PBEsol run on Nb3TaC5 in Cm, monoclinic finished: volume = 11.8 Å³/atom